Calculated properties

Crystal; Space group; Method; Result
cesium niobium chloride (Cs3NbCl8); P6_3mc; the study of doping limits (r²SCAN+rVV10, against HSE06's band edges); CBM energy minus n-type Fermi-level pinning energy -0.23 eV
Sc2Se5O13; P-1; the study of doping limits (r²SCAN+rVV10, against HSE06's band edges); "CBM energy minus n-type Fermi-level pinning energy 1.83 eV; p-type doping limit relative to the valence band maximum 1.29 eV"
tritin tetroxide; P2_1/c; the study of doping limits (r²SCAN+rVV10, against HSE06's band edges); "CBM energy minus n-type Fermi-level pinning energy -0.30 eV; p-type doping limit relative to the valence band maximum 0.10 eV; lower of the n-type and p-type doping limits -0.30 eV"
Ga10Ge2O19; Cmc2_1; the study of doping limits (r²SCAN, against HSE06's band edges); "CBM energy minus n-type Fermi-level pinning energy 0.48 eV; p-type doping limit relative to the valence band maximum 2.62 eV"
manganese gallium silicide (MnGaSi); I4mm; the study of doping limits (r²SCAN, against HSE06's band edges); "CBM energy minus n-type Fermi-level pinning energy 0.42 eV; p-type doping limit relative to the valence band maximum 1.40 eV; larger of the doping-limit offsets EC − E_lim(n) and E_lim(p) − EV 1.40 eV"
AgCuHgSnSe4; I-4; the study of doping limits (r²SCAN+rVV10, against HSE06's band edges); "CBM energy minus n-type Fermi-level pinning energy -0.18 eV; p-type doping limit relative to the valence band maximum 0.14 eV"
Na2P2S6; P2_1/m; the study of doping limits (r²SCAN, against HSE06's band edges); "CBM energy minus n-type Fermi-level pinning energy 1.14 eV; p-type doping limit relative to the valence band maximum 0.60 eV; larger of the doping-limit offsets EC − E_lim(n) and E_lim(p) − EV 1.14 eV"
barium germanate; P2_12_12_1; the study of doping limits (r²SCAN, against HSE06's band edges); "CBM energy minus n-type Fermi-level pinning energy 0.57 eV; p-type doping limit relative to the valence band maximum 1.29 eV"